compound	space group	system	functional	remark	result
Cu2O	-	C migration by the interstitial mechanism, cuprite, charge 0	RPA+ on r²SCAN's orbitals	In r2SCAN the search met a form with two or more host atoms on other elements' sites, 1.3 eV under the path's top; this method missed its lab check	barrier to long-range migration in 3D 1.85 eV
diamond-cubic Si	-	H_i diffusion, q = -1	RPA+ on r²SCAN's orbitals	-	barrier to long-range migration in 3D 0.47 eV
zinc-blende ZnTe	F-43m	Ru_i diffusion, q = 0, unpaired electrons: 2	HSE06 hybrid DFT	The search reached its limit of time before it had tried every likely hop, so a lower path is likelier than usual	E_mig for 3D diffusion 0.79 eV
corundum Al2O3	-	S_i diffusion, q = -2	r2SCAN meta-GGA	this method missed its lab check	barrier to long-range migration in 3D 2.41 eV
V2C	P-3m1	V migration by the vacancy mechanism, path: the easiest	r²SCAN on a learned potential's paths	-	activation barrier for hopping 2.12 eV
ZrO2	P21/c	B migration by the interstitial mechanism, monoclinic, charge +3	HSE06 hybrid DFT	-	migration energy barrier along the [0 0 1] direction 0.78 eV
zinc-blende GaP	-	Co_i diffusion, q = 0, unpaired electrons: 1	HSE06 hybrid DFT	The search reached its limit of time before it had tried every likely hop, so a lower path is likelier than usual	barrier to long-range migration in 3D 0.35 eV
anatase TiO2	-	Si_i diffusion, q = +4	HSE06 hybrid DFT	this method missed its lab check	barrier to long-range migration in 3D 1.81 eV
zinc-blende BN	-	Pd_i diffusion, q = +2, unpaired electrons: 2	r2SCAN meta-GGA	If the spin changes on the way, to 0 unpaired electrons, the barrier in r2SCAN could be as low as 2.29 eV; In HSE06 the form with 0 unpaired electrons is 0.10 eV lower, and its own barrier is 2.36 eV; this method missed its lab check	barrier to long-range migration in 3D 2.39 eV
C	-	Co migration by the interstitial mechanism, diamond-cubic, charge 0, unpaired electrons: 1	CCSD(T) embedded in RPA+	-	barrier to long-range migration in 3D 0.41 eV
α-quartz GeO2	P3121	N_i diffusion, q = +3	r2SCAN meta-GGA	-	migration energy barrier along the [0 0 1] direction 1.14 eV; upper bound on the 3D migration barrier 1.32 eV
polar orthorhombic HfO2	-	interstitial vanadium diffusion, q = +2, unpaired electrons: 3	HSE06 hybrid DFT	r2SCAN's barrier changed by +0.32 eV from the smaller supercell to the larger, so it may not be converged in the cell's size; this method missed its lab check	diffusion barrier along [0 0 1] 3.13 eV
zinc-blende CdTe	F-43m	B_i diffusion, q = +1	HSE06 hybrid DFT	-	E_mig for 3D diffusion 0.83 eV
zinc-blende InP	-	Zr_i diffusion, q = +4	CCSD(T) embedded in RPA+	-	barrier to long-range migration in 3D 2.47 eV
4H-SiC	P63mc	interstitial vanadium diffusion, q = +2, unpaired electrons: 3	HSE06 hybrid DFT	-	energy barrier for migration within the (0 0 1) plane 3.28 eV
β-Si3N4	-	S_i diffusion, q = 0	CCSD(T) embedded in RPA+	this method missed its lab check	diffusion barrier along [0 0 1] 0.76 eV